Calculated properties

La-Ir-Ga compound LaIrGa5 (P4/mmm, tetragonal), on the lattice of LaCoGa5 | MACE-MPA-0 (machine-learned potential) (remark: without LO-TO splitting) | highest-frequency Γ mode without LO–TO splitting 246 cm^-1
InAl2PAs2 (I-4m2, tetragonal), -2% uniaxial strain along [110] | PBEsol (remark: without LO-TO splitting) | highest-frequency Γ mode without LO–TO splitting 401 cm^-1
AgH4MoNO4 (I-4, tetragonal) | rVV10 (remark: without LO-TO splitting) | highest-frequency Γ mode without LO–TO splitting 3196 cm^-1
Si5Sn (P3m1, trigonal) | HSE06 (remark: without LO-TO splitting) | highest-frequency Γ mode without LO–TO splitting 502 cm^-1